First-principles data

crystal, symmetry, case, functional, remark, result, experiment
Sn, P63/mmc, "(0001) face, 15.1 Å film, hydrogen-capped", r2SCAN, -, computed direct band gap 0.167 eV, "bulk Sn (α, Fd-3m): band gap 0.0 eV (0 K)"
PtCu5, C2/m, "(100) face, 5.2 Å film", r2SCAN, -, WF 4.5 eV, -
ordered Al0.5In0.5, P4/mmm, -, PBEsol, doubtful: the cell and its end members may not have kept one structure, ΔH_mix from the Fm-3m end members Al and In 150.9 meV/atom, -
ordered Sb2Se1.5Te1.5, Pm, "two-dimensional structure, 1 layer", PET-MAD-S 1.6 (machine-learned potential), doubtful: it includes the strain energy of another functional's geometry, formation energy per atom -0.2 eV per atom, -